r2SCAN run on LuCrOS2 (space group C2/m) finished: field gradient Vzz (Lu) = 21.9 ×10²¹ V/m², field gradient's asymmetry (Lu) = 0.00, quadrupole coupling size (Lu) = 1846 MHz, highest NQR line (Lu) = 396 MHz, field gradient Vzz (O) = 3.53 ×10²¹ V/m², field gradient's asymmetry (O) = 0.10
r2SCAN+U run on MnV3O8 (space group C2) finished: bulk modulus = 4 GPa
r2SCAN run on SrBiRuO6 (space group P-31c) finished: energy of formation = -1.57 eV per atom
HSE06 run on Cu2TaF8 (space group P-3m1) finished: sizes of the largest moments within atomic spheres (Cu) = 0.43 μB
r2SCAN+U run on MnFeNb4O12 (space group P21) finished: elastic constant (C44) = 60.7 GPa, elastic constant (C55) = 69.9 GPa, elastic constant (C66) = 56.6 GPa, elastic constant (C15) = 1.5 GPa, elastic constant (C25) = 1.0 GPa, elastic constant (C35) = 0.6 GPa
r2SCAN+U shifted to the HSE06 gap run on Zn3FeInO6 (space group R3m) finished: refractive index at 589 nm (across c) = 2.07, refractive index at 589 nm (along c) = 2.10
r2SCAN shifted to the HSE06 gap run on KNaCrO4 (space group P3m1) finished: refractive index at long wavelengths = 1.85, electronic permittivity = 3.44, refractive index at 589 nm = 1.91, birefringence at long wavelengths = 0.041, birefringence at 589 nm = 0.045, Abbe number = 19
r2SCAN run on CaLa2Pd9 (space group R-3m) finished: interband ε2 (0.5 eV) = 39, interband ε2 (0.75 eV) = 44, interband ε2 (1 eV) = 32, interband ε2 (1.25 eV) = 33, interband ε2 (1.5 eV) = 32, interband ε2 (2 eV) = 19
r2SCAN run on ZrTiGa2 (space group Pmmm) finished: net moment = 0.00 μB per atom
r2SCAN run on LaPt2CuZn (space group I-4m2) finished: interband ε2 (3 eV) = 15, interband ε2 (5 eV) = 6.3
r2SCAN run on YMgInGa (space group Pmmm) finished: mean Bader basin volume (Y) = 17.3 Å³, mean Bader basin volume (Mg) = 8.2 Å³, mean Bader basin volume (In) = 33.2 Å³, mean Bader basin volume (Ga) = 29.8 Å³
r2SCAN run on YAg2Zn (space group Cmcm) finished: interband ε2 (3 eV) = 4.0, interband ε2 (5 eV) = 6.3